Calculated properties

HSE06 predicts that Mg5Re2N8 (Pm) has a calculated band gap of 3.57 eV. r²SCAN predicts that the Zr-Zn-Ga compound ZrZnGa2 (P42/mmc) has a volumetric mass density of 7.45 g/cm³, a formation energy ΔE_cp relative to the most competing phases of -12 meV/atom, an E_coh of 3.74 eV/atom and a N(E_F) of 0.23 per eV per atom. r2SCAN+rVV10 gives GdIn7Se20 (P1) an atomic volume of 28.5 Å^3/atom. r2SCAN+rVV10 gives Mg2HgZnSe4 (magnesium mercury zinc selenide) (I-42m) an incompressibility of 55 GPa. r²SCAN predicts that Nb4Al2C3 (niobium aluminum carbide) (P63/mmc) has a G-modulus of 104 GPa and a modulus of elasticity in tension of 265 GPa. r²SCAN predicts that tantalum hemicarbide (P63/mmc) has a G-modulus of 141 GPa and a modulus of elasticity in tension of 357 GPa. r2SCAN+rVV10 predicts that Be10Se11 (beryllium selenide) (C2/m) has a volumetric mass density of 4.27 g/cm³, a formation energy ΔE_cp relative to the most competing phases of 46 meV/atom and an E_coh of 4.11 eV/atom. HSE06 gives Hg3ZnTe4 (mercury zinc telluride) (P-43m) a calculated E_g^dir of 0.49 eV.